| Formula | Space group | System | Functional | Remark | Surface energy [J/m²] |
|---|---|---|---|---|---|
| tetragonal Hf2NbGa | P4/mmm, tetragonal | (110) slab, film thickness 12.1 Å | DFT (PBEsol) | - | 2.0 |
| Co4Ni8Cu | C2/m | (100) surface, 3.9 Å film | DFT (PBEsol) | - | 2.9 |
| orthorhombic NbMoSi | Pnma, orthorhombic | (001) slab, film thickness 12.0 Å | SCAN+rVV10 | doubtful: it includes the strain energy of another functional's geometry | 2.8 |
| PtAgBi2 | P-3m1 | (10-10) surface, 11.5 Å film | mBEEF | doubtful: it includes the strain energy of another functional's geometry | 0.6 |